[DFT-PBEsol] ZrNb2C2, (100) thin film, ≈10-Å-thick layer with the outermost C substituted by Ge, indices in the ordered crystal's lattice basis: work function = 4.57 eV
[MS-B86bl] YNi2SiP(100) surface [I4mm], film 7.7 angstroms in thickness: work function = 3.96 eV
[DFT (LDA)] BaPt4Al4, (101) thin film, approximately 8 Å thick, indexed in the unit cell of the ordered structure: work function = 4.46 eV
[vdW-DF] CaScCu2Ga2(11-20) surface [P-3m1], film 4.3 angstroms in thickness: work function = 3.39 eV
[hybrid DFT (HSE06)] ZrMo2SiC4(11-20) surface [P3m1], film 3.4 angstroms in thickness: work function = 3.57 eV
[vdW-DF3-opt2] Hf2SeTe3 [Pm], sheet, 3 layers: work function = 5.01 eV
[hybrid DFT (HSE06)] CoCrAs2 [Pmn21], (100) surface, 10.4 Å film (remark: doubtful): work function = 4.74 eV
[OFR2] ScAuIn, (11-20) thin film, ~9 Å thick: work function = 4.29 eV
[SCAN+rVV10] Cr2RhN(11-20) surface [R3m], film 8.0 angstroms in thickness: work function = 4.48 eV
[vdW-DF2] CaRuNiGa2(100) surface [I-4m2], film 6.2 angstroms in thickness: work function = 3.76 eV
[r2SCAN+rVV10] Co2Fe(101) surface [I4/mcm], film 8.6 angstroms in thickness: work function = 4.13 eV
[HISS] MgFeRhPt(110) surface [F-43m], film 6.4 angstroms in thickness (remark: doubtful: the cells may be in different spin or electronic states, so their differences needn't come from the stated change): work function = 4.23 eV
[SOGGA] Hf2ZrTiN4(11-20) surface [P3m1], film 4.6 angstroms in thickness: work function = 3.62 eV
[DFT-PBEsol] Ti3Fe2Ga [P4/mmm], (110) surface, 4.1 Å film: work function = 4.24 eV
[hybrid DFT (HSE06)] CoAu2CuSn4(11-20) surface [P3m1], film 6.2 angstroms in thickness: work function = 4.35 eV
[DFT (LDA)] Zr4NS [I41md], (100) surface, 7.9 Å film: work function = 3.57 eV
[DFT-PBEsol] HfPdZn2(110) surface [F-43m], film 8.9 angstroms in thickness: work function = 4.41 eV
[hybrid DFT (HSE06)] CaCo2BP(100) surface [I4mm], film 7.2 angstroms in thickness: work function = 4.07 eV
[DFT (r2SCAN)] Hf4CN(010) surface [Cmmm], film 11.3 angstroms in thickness: work function = 3.50 eV
[PBEsol+D3(BJ)] Mg4Zn3 [P63/m], (10-11) surface, 7.7 Å film: work function = 3.45 eV
[HISS] LaPdAgSn2 [P4/nmm], (100) surface, 6.8 Å film: work function = 3.94 eV
[DFT-PBEsol] LaIr2Al2, (100) thin film, ≈8-Å-thick layer with the outermost Al substituted by Cd, indices in the ordered crystal's lattice basis: work function = 4.05 eV
[DFT-PBEsol] Y2Mo2Ge2C(100) surface [C2/m], film 13.7 angstroms in thickness: work function = 3.57 eV
[HISS] LaScGa2 [Fm-3m], (110) surface, 7.5 Å film: work function = 3.79 eV